| Crystal | Symmetry | Case | Method | Remark | Result |
|---|---|---|---|---|---|
| an O vacancy near the interface of amorphous ZrO2 on amorphous Al2O3 | - | 4.2 Å into the amorphous Al2O3 from interface 2, at a site bonded to 3 Al | HSE06 | one site in one model | net spin polarization N↑ − N↓ in charge state +2 0.00 Bohr magnetons; shortest Al···Al separation across the vacancy, charge state +2 2.99 Å |
| zero-bias MIM junction of FE Hf$_{0.5}$Zr$_{0.5}$O$_{2}$(001) (Pca2_1) with Mo(110) on both sides | - | 8 cation layers thick, ordered alloy, bcc Mo strained to match the film, abrupt interfaces, single domain, polarization relative to cubic fluorite, 1/2 extra O per outermost cation at the top interface, P pointing away from that interface | r2SCAN+rVV10 | not checked against measurements | electric field in the film perpendicular to the interfaces (positive in the polarisation direction) -0.1 MV/cm |
| the gas-phase ion-pair formation e⁻ + Nb(NtBu)F → NbF⁻ + NtBu⁺ (rearranged) + e⁻ | - | - | r2SCAN-D4//ωB97X-D3(BJ) | not checked against measurements; a ground state's spin is unsure | thermochemical reaction threshold ΔE(0 K) 10.45 eV |
| aqueous [TeCl$_{6}$]²⁻ ion | - | octahedral coordination, spin singlet | ωB97M-V/SMD//B3LYP-D4 with 12 explicit outer waters | - | net IAO charge on the outer-sphere waters -0.30 e |
| a 4-atom Ni cluster on bare α-Al2O3(0001) | - | lowest form found, unreacted with the surface | r2SCAN+rVV10 | this method missed its lab check; the flat form isn't level | cluster binding energy per atom vs. separated adatoms on the surface (positive = bound) 1.06 eV; single-atom removal energy, referenced to an isolated adatom on the surface 1.65 eV; formation energy per atom with respect to bulk metal 1.75 eV; E$_{b}$/n relative to isolated gas-phase atoms (positive = bound) 3.09 eV; dissociation energy into adsorbed 2-atom and 2-atom clusters 1.55 eV |
| bixbyite Y$_{2}$O$_{3}$ | - | Sb$_{\mathrm{Y}}$ center, at the 8a Wyckoff position with 6 O nearest neighbours, average distance 2.28 Å | r2SCAN with HSE06 band edges | - | maximum stable charge state, q$_{max}$ 2 e; lowest stable charge state q -2 e |
| clean (111) facet of Cu | - | reaction [C2H5O]* + Hf(OtBu)4 → OtBu* + [C2H5O]Hf(OtBu)3 (Hf(OtBu)4 = tetrakis(tert-butoxo)hafnium) at a full inhibitor layer of ethanol (bound by EtOH → C2H5O* + ½ H2; 4.7 per nm²), less one molecule per cell,, supercell area of 1.48 nm² | rev-vdW-DF2//r2SCAN+rVV10 | not checked against measurements; from a constrained structure, not a true saddle | apparent barrier (transition state vs. separated reactants) 0.55 eV; E$_{a}$ from the adsorbed state 1.32 eV |
| rhodium (111) face carrying 25% of a monolayer of Cl | - | - | RPBE | the added element's arrangement is assumed | vacuum work function 5.00 eV |
| Si–Ge bond oxidation in SiH$_{2}$(GeH$_{3}$)-GeH$_{3}$ (SiGe model cluster) by aqueous HO$_{2}$⁻ | - | stepwise oxidative pathway, 1 M etchant, 3 added explicit waters | LC-ωPBE-D3(BJ)/SMD//B3LYP-D4 | this method missed its lab check; the change with temperature is unreliable; ωB97M-V's barriers for Ge and SiGe are far above those from measured etch rates | log10 of the reaction rate per bond in 1/s from the Eyring equation at 80 °C with 1 M etchant -1.1 |
| gas-phase dissociative ionization e⁻ + TiCpH → TiCp + H⁺ + 2 e⁻ | - | - | CCSD(T)//ωB97X-D3(BJ) | not checked against measurements; a ground state's spin is unsure | thermochemical reaction threshold ΔE(0 K) 16.80 eV |
| elementary step cyclo[CH$_{2}$CH$_{2}$CH$_{2}$CH$_{2}$CH]* → cyclo[CH$_{2}$CH$_{2}$CH$_{2}$CHCH]* + H* on the Co(0001) surface | - | - | harmonic transition-state theory on rev-vdW-DF2 | this method missed its lab check on barriers | log10 k$_{fwd}$ (s⁻¹) at 200 °C 12.5; log10 k$_{fwd}$ (s⁻¹) at 300 °C 12.6; log10 k$_{fwd}$ (s⁻¹) at 400 °C 12.7; log10 of the reverse rate coefficient in s⁻¹ per surface site at 300 °C, for unit coverages of the reacting species 8.3 |
| I adatom on a freestanding 2H-WSe$_{2}$ monolayer | - | - | HSE06 | not checked against measurements | binding energy of the free neutral atom to the sheet (positive if bound) 0.34 eV |
| aqueous cleavage of the Si-H bond of Si-H at a corner of a ten-atom cage cut from silicon and capped with H, as on a (111) face (a cluster model of silicon) by water | - | in neat water with 3 additional explicit waters, associative route | LC-ωPBE-D3(BJ)/SMD//B3LYP-D4 | this method missed its lab check | effective activation Gibbs energy at 25 °C (maximum rise above the lowest preceding minimum, reactants included) 152.5 kJ mol⁻¹; log₁₀(k$_{TST}$/s⁻¹) per bond (pure H₂O, 25 °C) -13.9 |
| metathesis reaction B(CH$_{3}$)$_{3}$ + SiH$_{2}$Cl$_{2}$ → BCl(CH$_{3}$)$_{2}$ + SiH$_{2}$ClCH$_{3}$ in the gas phase | - | - | PW6B95-D3(BJ)//ωB97X-D3(BJ) | not checked against measurements | enthalpy change from reactants to products at 298 K -10.9 kJ mol⁻¹ |
| an extra Li atom in silicon-rich hydrogenated amorphous silicon nitride (SiN:H) with 13% H | - | charge +1, Fermi level at mid-gap, mean over cells' lowest sites | r2SCAN+rVV10 on r2SCAN geometries | not checked against measurements; the glass is a bond-switching model | solution energy relative to bulk Li -1.04 eV; incorporation energy relative to an isolated Li atom -2.66 eV |
| elementary step CH$_{2}$CHCHO* + O* → CH$_{2}$CHCO* + OH* on Ru(0001) | - | - | rev-vdW-DF2 | this method missed its lab check | activation energy relative to the separately adsorbed reactants 1.44 eV |
| F interstitial defect in a low-density amorphous InGaZnO$_{4}$ network (5.24 g cm⁻³) | - | fluoride site at q = -1, bond lengths F–Ga 1.96 Å, F–In 2.38 and 2.54 Å, Fermi level at the CBM, relative to ½F$_{2}$ | HISS | a learned potential made the glass; not checked against measurements; one site in one model | formation energy in charge state -1 -3.71 eV |
| Mg and Ge co-doped wurtzite GaN (12.5% and 12.5% of cation sites, respectively) | - | zero pressure, one Ga$_{36}$Mg$_{6}$Ge$_{6}$N$_{48}$ SQS | r2SCAN+rVV10 | not checked against measurements | static dielectric tensor component ε$_{11}$ = ε$_{22}$ at constant strain (3 ∥ c) 9.66; clamped static relative permittivity along the c axis 10.66 |
| (0001) surface of β-Si$_{3}$N$_{4}$ at initial F and NH coverages of 6.0 and 6.0 nm⁻², respectively, after substitution of 3 F for each of 4.0 N atoms per nm² | - | cell area 1.50 nm² | r2SCAN+rVV10 | a rebuilt layer, which a real surface needn't reach | number of broken back bonds per cell 11 |
| aqueous complexation of [Zr(OH)$_{2}$(H$_{2}$O)$_{6}$]²⁺ by H$_{2}$O$_{2}$ yielding [Zr(O$_{2}$)(H$_{2}$O)$_{6}$]²⁺ + 2 H$_{2}$O | - | ligand, in any protonation state: peroxide | ωB97M-V/C-PCM//B3LYP-D4 with no outer waters | not checked against measurements, and ωB97M-V/SMD's mean absolute error on binding constants is 8.1 log units | log_10 K (25 °C) 2.9 |
| a-GaZnO (Ga:Zn = 2:1) | - | O atom (bonded to 2 Ga and 1 Zn; 3.06 Å from the defect) at an O vacancy (charge 0; the missing O was bonded to 3 Ga; nearest metals Ga at 1.6 Å, Ga at 1.7 Å, Ga at 2.4 Å, Ga at 2.8 Å and Zn at 3.1 Å) | HSE06 on r2SCAN geometries | such values missed their lab check; a learned potential made the glass; includes a lasting rearrangement of the glass; the sign means little, as η is near 1 | electric quadrupole coupling constant C_Q of the O-17 nucleus 4.62 MHz |
| wurtzite-structure Ga$_{0.75}$Sc$_{0.25}$N with 2.08% of its cation sites occupied by Gd | - | 0 GPa, Ga$_{35}$Sc$_{12}$GdN$_{48}$ quasirandom supercell, single configuration, one polar domain | LDA | not checked against measurements | piezoelectric tensor element e33 1.65 C m⁻²; piezoelectric tensor element e31 -0.55 C m⁻²; piezoelectric tensor element e15 -0.31 C m⁻²; effective piezoelectric stress coefficient e$_{31}$,f of a clamped film -1.35 C m⁻² |
| monoclinic Ga$_{2}$O$_{3}$ | - | O$_{\mathrm{i}}$-Ge$_{\mathrm{Ga}}$, charge -1, on the Ga site with 4 O at 1.84 to 1.87 Å, atom: Ga with 5 O at 1.87 to 1.95 Å, 1.9 Å from the defect | r2SCAN ΔSCF | such values missed their lab check, which had only other elements | gallium 2p core-electron binding energy minus its value at the same site in the defect-free lattice -0.76 eV; Ga 2p core-level binding energy shift relative to the average over Ga sites in the perfect crystal -0.72 eV; initial-state term of ΔE$_{B}$(Ga 2p) (defective minus perfect crystal, same site) -0.77 eV; screening contribution to the Ga 2p binding-energy shift with respect to the corresponding site in the pristine crystal 0.01 eV |
| CoAl | Pm$\bar{3}$m, #221 | suspended (110)-oriented film, 1.2 nm in thickness,, thickness: 6 atomic layers, adsorbate: N (ordered, top side only), coverage: 8.9 atoms/nm² | r2SCAN on rescaled PBEsol geometries | this method missed its lab check on elements' work functions | WF (avg. of top and bottom faces) 5.26 eV |